Calculations on W5Mo (space group P-3m1) with HSEsol+SOC yield a calculated VBM–CBM gap of 0.00 eV. Calculations on CdGa4P4Se (space group R3m) (uniaxial strain ∥ [0001]: +1%, transverse dimensions constant) with GW (G0W0@PBE) yield a calculated VBM–CBM gap of 1.98 eV. With r2SCAN meta-GGA, we obtain for HfZrSn2S8 (space group I-4m2) a calculated VBM–CBM gap of 1.29 eV. Calculations on VWN (space group P31m) with r2SCAN meta-GGA yield a calculated VBM–CBM gap of 0.00 eV. With HSE06 hybrid DFT, we obtain for GaAl3As2Sb2 (space group P3m1) (+2.25% shear strain between [0001] and [11-20]) a calculated VBM–CBM gap of 0.41 eV. Calculations on Sr3ZnMg3Si2 (space group P-62m) (in the unit cell of Sr3ZnAl3Si2) with PBEsol+D3(BJ) yield a calculated VBM–CBM gap of 0.00 eV. Calculations on In3GaN4 (space group I-42m) ((001) plane strained biaxially by +1%) with HSE06 hybrid DFT yield a calculated VBM–CBM gap of 0.91 eV. Calculations on chalcopyrite CuGaTe2 (uniaxial strain ε = +1.5% along [001]) with r2SCAN meta-GGA yield a calculated VBM–CBM gap of 0.69 eV. In experiments on CuGaTe2 (I-42d), the band gap is 1.24 eV (300 K, p-type).